{"formula": "anatase-phase TiO2 with 1 Sc substituted for Ti and 1 Li inserted interstitially in a cell of 16 formula units", "case": "lowest-energy configuration found, zero stress, space group Pmm2, ideal anatase axes a ≤ b", "xc": "r²SCAN+rVV10", "remark": "not checked against measurements; includes local shifts around the defects", "average a-axis polar displacement of titanium atoms [Å]": 0.000, "average polar shift of Ti in the b direction [Å]": 0.000, "average polar displacement of Ti along c [Å]": 0.002}
{"formula": "bare Al(111)", "case": "O atom (bonded to 3 Al of the surface) of reacted N2O (split into N2 (with no bond to the surface) and O (on Al)), coverage 0.91 per nm²", "xc": "RPBE ΔSCF on r²SCAN+rVV10 geometries", "remark": "its lab check passed, but had no case like this; other products may be lower", "O 1s core-level binding energy relative to E_F (calibrated against one experimental peak) [eV]": 530.84}
{"formula": "ordered Mg0.25Zn0.75Se", "sg": "#215", "case": "substitutional Fe impurity at the Mg site (Fe_Mg), ordered alloy", "xc": "r²SCAN with HSE06 band edges", "remark": "this method missed its lab check on levels", "zero-phonon line for electron capture in charge state +1 [eV]": 1.65, "relaxation energy for electron capture in charge state +1 [eV]": 0.23, "average phonon energy ⟨ħω⟩ for electron trapping at a defect of charge +1 [meV]": 24, "lower-bound Huang-Rhys factor for capture of an electron by the defect with charge +1": 9.7, "classical electron capture barrier ΔE_b (initial charge +1) [eV]": 2.19, "PL FWHM (300 K, electron capture, initial charge +1) [eV]": 0.27}
{"formula": "reaction Ti(N(CH3)2)2Cl2* → Ti(N(CH3)2)2Cl* + Cl* on Si-terminated C49-TiSi2(021) (axes a < c < b)", "xc": "RPBE//rev-vdW-DF2", "remark": "this method puts whole depositions too far uphill", "Δ_rE for separately adsorbed species [eV]": -0.34}
{"formula": "Zn_3 on θ-TaN(0001) terminated by 1 ML NH at the next N sites", "case": "most stable configuration found, no reaction with the surface", "xc": "PBEsol", "remark": "the same calculation in r2SCAN+rVV10 missed its lab check; an idealized termination", "binding energy per atom relative to isolated adatoms (positive = bound) [eV]": 0.22, "binding energy of one atom to the rest of the adsorbed cluster, relative to an isolated adatom (positive if bound) [eV]": 0.49, "E_form per atom (vs. bulk metal) [eV]": 1.24, "E_b/n relative to isolated gas-phase atoms (positive = bound) [eV]": 0.34}
{"formula": "the gas-phase ligand exchange ScCp2Cl + GeH4 → ScHCp2 + GeH3Cl", "xc": "collision-limit rate theory on ωB97M-V//ωB97X-D3(BJ)", "remark": "not checked against measurements; no saddle was found, and the real rate may be far lower", "log10 k_∞ at 100 °C (upper limit, k_∞ in cm³ molecule⁻¹ s⁻¹)": -29.6, "log10 k_∞ at 200 °C (upper limit, k_∞ in cm³ molecule⁻¹ s⁻¹)": -25.1, "log10 k_∞ at 300 °C (upper limit, k_∞ in cm³ molecule⁻¹ s⁻¹)": -22.2, "log10 k_∞ at 400 °C (upper limit, k_∞ in cm³ molecule⁻¹ s⁻¹)": -20.1}
{"formula": "gaseous P(OH)(OiPr)2⁻", "case": "doublet, in loosely held pieces, anion of: hydroxydiisopropoxyphosphine", "xc": "ωB97X-D3(BJ)", "P-O distance (min.) [Å]": 1.536}
{"formula": "the gas-phase dissociative electron attachment e⁻ + Ru(acac)2(cod) → Ru(acac)(cod)⁻ + acac", "case": "acac: acetylacetonato, cod: 1,5-cyclooctadiene", "xc": "r²SCAN-D4//ωB97X-D3(BJ)", "remark": "not checked against measurements", "0 K thermochemical limit for the reaction [eV]": 1.87}
{"formula": "SiMe3(NMe2) adsorbed on bare GaSb(110)", "case": "molecular adsorbate, areal density 0.63 nm⁻²", "xc": "r²SCAN+rVV10", "remark": "this method missed its lab check", "electronic adsorption energy ΔE_ads, exothermic negative [eV]": -1.02}
{"formula": "Rh(CH2CHCH2)(CO)2(a) → Rh(CO)2(a) + CH2CHCH2(a) on the rhodium (100) surface", "xc": "rev-vdW-DF2", "remark": "this method puts whole depositions too far uphill", "Δ_rE for separately adsorbed species [eV]": -0.37}
{"formula": "diamond cubic silicon", "case": "complex formed by a F interstitial defect and substitutional Se (F_i–Se_Si), charge 0, spin 1/2, about Cs symmetry, nucleus: Si with 3 Si at 2.34 to 2.35 Å and 1 Se at 2.42 Å, with the most spin, mean of 2 alike", "xc": "HSE06", "remark": "probably depends on the cell's size; sensitive to the k-mesh; the isotropic part lacks core polarization", "²⁹Si principal hyperfine coupling constant (smallest in magnitude) [MHz]": 0.35, "middle principal silicon-29 HFC value by magnitude [MHz]": 0.42, "²⁹Si A-tensor eigenvalue of greatest magnitude [MHz]": -19.0}
{"formula": "Pt (platinum)", "sg": "#225", "case": "P interstitial migration", "xc": "PBEsol + harmonic transition-state theory on rescaled r²SCAN geometries and vibrations", "remark": "not checked against measurements; run without spin, though r2SCAN would give the crystal moments; the small cell strains the saddle, raising its energy; most of the impurity would be trapped at vacancies, so a measured diffusivity would be lower", "log₁₀ D (D in m²/s) at 100 °C": -21.7, "log₁₀ D (D in m²/s) at 400 °C": -14.8, "log₁₀ D (D in m²/s) at 800 °C": -11.6, "Arrhenius activation energy E_a of diffusion at 400 °C [eV]": 1.15, "common logarithm of the diffusion frequency factor D₀ in m²/s at 400 °C": -6.2}
{"formula": "BCl3 adsorbed on fluorinated α-Al2O3(0001), with 5.1 terminal F and 5.1 bridging F per nm²", "case": "coverage 0.73 per nm², intact", "xc": "r²SCAN+rVV10", "remark": "not checked against measurements; at best metastable, as a reacted form is lower in r2SCAN+rVV10", "electronic adsorption energy ΔE_ads, exothermic negative [eV]": -0.51}
{"formula": "reaction Al(CH3CH(CH2)CH3)2(EtCp)* → Al(CH3CH(CH2)CH3)2* + (EtCp)* on Al/Ir-terminated IrAl(110)", "xc": "harmonic transition-state theory on r²SCAN+rVV10//rev-vdW-DF2", "remark": "the same calculation in rev-vdW-DF2 missed its lab check on barriers; an adsorbate's ring lies on the surface, and has nearly left its metal; no saddle was found on the path", "log10 of the rate constant of the forward reaction in s⁻¹ at 200 °C": 6.1, "log10 of the rate constant of the forward reaction in s⁻¹ at 300 °C": 7.7, "log10 of the rate constant of the forward reaction in s⁻¹ at 400 °C": 8.8}
{"formula": "clean GaAs(001) beta2(2x4)", "case": "reaction H2O(g) → OH* + H* (dissociative adsorption; OH goes to the Ga atom and H to the As atom) at a threefold atom at the trench's edge and the dimer atom that it bears (bare Ga and bare As), A = 2.55 nm² per surface cell", "xc": "ωB97M-V//r²SCAN+rVV10", "remark": "r2SCAN+rVV10 missed its lab check on barriers", "forward reaction barrier from the adsorbed state [eV]": 1.43, "relative energy of the transition state (zero = separated reactants) [eV]": 0.56, "reverse barrier [eV]": 1.21}
{"formula": "GaN(0001) with 0.75 ML F (relative to top-layer Ga) and 5.7 HF nm⁻² adsorbed", "case": "surface area of 1.05 nm² per cell", "xc": "r²SCAN+rVV10", "remark": "a rebuilt layer, which a real surface needn't reach; the polar slab has an unscreened field", "number of broken back bonds per cell": 7}